Q: What does DFT (PBEsol) give for Na6O2BrCl in Fm-3m?
A: The calculated largest gap near EF is 1.989 eV and the calculated energy gap between occupied and unoccupied states is 1.989 eV.